Computed values

## aluminium vanadate (AlVO4) (#216), ruthenium-on-vanadium substitution (Ru_V), 1-in-4 replacement
DFT (PBEsol) results
total spin moment m_s of the cell: 1 μ_B
maximum site-projected spin moment: 0.464 μ_B

## TaNb14Sn (#123), neutral missing niobium atom (V_Nb) (site 1 of 5), 32-site supercell, all Δμ = 0 relative to the elemental phases
DFT (PBEsol) results
E_f: 2.79 eV

## Ag2Ga2STe3 (#5)
DFT-LDA results
computed maximum gap around the Fermi energy: 0.259 eV
computed electronic gap between occupied and empty levels: 0.259 eV

## CsRbAuP (Ama2)
PET-OMat-S+D3(BJ) (machine-learned potential) results
arithmetic mean of the Voigt and Reuss shear moduli: 8.22 GPa
modulus of elasticity (Hill average): 21.78 GPa
ν (Hill average): 0.324
polycrystalline longitudinal sound velocity: 2.351 km s⁻¹
transverse acoustic velocity v_T in polycrystalline form: 1.199 km s⁻¹
Θ_D (elastic): 125.5 K

## SrCo2Ga2 (#139), (1 0 0) facet, 4.1 Å thick film
HSE06 hybrid DFT results
computed E_g: 0.00 eV

## Ba3Ag7In2 (#166)
r2SCAN meta-GGA results
remark: without LO-TO splitting
top zone-centre optical mode: 155 1/cm

## chalcopyrite silver thiogallate, scandium-on-silver substitution (Sc_Ag), 1-in-16 replacement
r2SCAN meta-GGA results
substitutional energy: -0.71 eV

## chalcopyrite cadmium silicon arsenide, manganese-on-silicon substitution (Mn_Si), 25% Mn substitution
r2SCAN meta-GGA results
unit cell dimension a: 5.891 Å
cell parameter along the c axis: 11.18 Å
average distance from the dopant site to its 4 nearest neighbors: 2.420 Å
relative variation of the volume per atom: 1.265 %

## NaLi3H12Si8O24 (#1)
DFT (PBEsol) results
remark: doubtful: the cell isn't fully relaxed
formation energy: -2.12 eV atom⁻¹

## Ga7P3As4 (#44), germanium-on-gallium substitution (Ge_Ga) (site 4 of 7), 1-in-14 replacement
r2SCAN meta-GGA results
unit cell dimension a: 3.969 Å
lattice constant b: 3.961 Å
cell parameter along the c axis: 38.85 Å
average distance from the dopant site to its 4 nearest neighbors: 2.445 Å
relative variation of the volume per atom: 0.801 %

## TiRhCu4 (#216), hafnium-on-titanium substitution (Hf_Ti), 1-in-4 replacement
optB88-vdW results
DOS within ~0.4 eV of E_F: 0.623 states/eV per atom

## CdHgZn2Te4 (#115), gallium-on-mercury substitution (Ga_Hg), 1-in-4 replacement
MACE-MPA-0 (machine-learned potential) results
substitutional energy: 0.07 eV

## BaMgAsH (#156), germanium-on-arsenic substitution (Ge_As), 1-in-9 replacement
r2SCAN meta-GGA results
substitutional energy: 2.26 eV

## Ta5WMo4 (#123)
DFT (PBEsol) results
cell volume per atom: 16.4 Å^3/atom

## AuSnAs (P3m1), (11-20) surface, 9.8 Å film
r2SCAN+SOC results
work function: 4.75 eV

## P2Se (#11), silicon-on-phosphorus substitution (Si_P) (next to 3 P), 1-in-16 replacement
rVV10 results
substitutional energy: 0.52 eV

## beta-UNiO4, neutral missing uranium atom (V_U), 24-atom supercell
TASK results
remark: doubtful: the moment doesn't fit the electron count, so bands are partly filled on this k-mesh
total spin moment m_s of the cell: 4.602 μ_B
maximum site-projected spin moment: 1.025 μ_B

## TaRuCo2 (#139), (1 0 0) facet, 9.2 Å thick film
r2SCAN meta-GGA results
surface energy: 3.20 J/m^2

## NaHf3O6 (#8)
SevenNet-0 (machine-learned potential) results
bulk modulus B: 132 GPa

## 3R-silver indium oxide
GAM results
arithmetic mean of the Voigt and Reuss shear moduli: 31.22 GPa
modulus of elasticity (Hill average): 84.58 GPa
ν (Hill average): 0.355

## MgCd3STe3 (#160), (11-20) facet, 11.2 Å thick film
r2SCAN meta-GGA results
computed E_g: 1.88 eV

## Ba4MnNi3As4N2 (#1)
r2SCAN meta-GGA results
remark: doubtful
cell volume per atom: 21.5 Å^3/atom

## CdHg3Se2S2 (Cmm2)
r2SCAN meta-GGA results
remark: doubtful
formation energy: -0.35 eV atom⁻¹

## monoclinic Ba2BiSbO6
HSE06 hybrid DFT results
computed E_g: 2.86 eV